Computed values

formula, space group, functional, formation energy [eV/atom]
NaSiSe2, P-1, r²SCAN+rVV10, -0.86